Simulation summary

Crystal & Case & Method & Remark & E$_B$(V 2p3/2) (adsorbate-free surface E$_{vac}$ = 0, calibrated to one experimental line) [eV] \\
\hline
hydroxylated α-cristobalite SiO$_2$(101) (single silanols, 4.9 OH/nm²) & V atom (in C3H8O3V; bonded to 3 O, and to O of the surface) of the adsorbed product of the step O-VO(OiPr)2* + H2O → O-VO(OH)(OiPr)* + iPrOH (earlier: VO(OiPr)3 binds at O-H and loses OiPr as iPrOH), θ = 0.61 nm⁻² & r2SCAN ΔSCF on r2SCAN+rVV10 geometries & its lab check passed, but had no case like this; its calibration, in a metal, may not carry over; the product may have lower forms; less sure, as electrons probably drifted into a level that the hole pulls down; less sure for a transition metal in a compound & 523.18 \\